DFT results

formula; space group; theory; birefringence; real part of the refractive index; measured
HfRb2O3; No. 62; r2SCAN0, of the electrons alone, at long wavelengths; 0.008; 1.572; -
Al6Ga2P6S3; No. 36; r2SCANh, of the electrons alone, at long wavelengths; 0.110; 2.525; -
AlIn2Ag3O6; No. 12; r2SCAN, of the electrons alone, at long wavelengths; 0.081; 2.275; -
W3Ta2OsGa2Mg2Sr4Ba6O30; No. 156; r2SCAN+U, of the electrons alone, at long wavelengths; 0.061; 2.141; -
BaPbTi2O6; Amm2; r2SCANh, of the electrons alone, at long wavelengths; 0.126; 2.346; -
TiBa3O5; No. 38; r2SCAN, of the electrons alone, at long wavelengths; 0.024; 2.113; -
Al9Mg5YC10; No. 8; r2SCANh, of the electrons alone, at long wavelengths; 0.241; 2.771; -
LaAlN2; I-42d; r2SCAN, of the electrons alone, at long wavelengths; 0.118; 2.609; -
WNdN3; No. 33; r2SCANh, of the electrons alone, at long wavelengths; 0.324; 3.223; -
CeHf3O8; P-1; HSE06, of the electrons alone, at long wavelengths; 0.060; 2.130; -
Nb3ScO6; No. 148; PBEsol+U, on the structure from r2SCAN, of the electrons alone, at long wavelengths; 0.230; 2.993; -
TeSeO4; No. 5; HSE06, of the electrons alone, at long wavelengths; 0.497; 2.034; -
wurtzite MgTe; No. 186; r2SCAN, of the electrons alone, at long wavelengths; 0.021; 2.225; -
wurtz-stannite CdAg2GeS4; -; r2SCANh, of the electrons alone, at long wavelengths; 0.080; 2.404; -
Mn2MgCaO4; No. 7; HSE06, on the structure from r2SCAN, of the electrons alone, at long wavelengths; 0.014; 1.849; -
2H-SiC; P63mc; r2SCAN, of the electrons alone, at long wavelengths; 0.066; 2.566; "refractive index = 2.6686 (2H, at 500 nm); SiC (α (4H or 6H)): size of the birefringence = 0.043 (single crystal, at 589 nm)"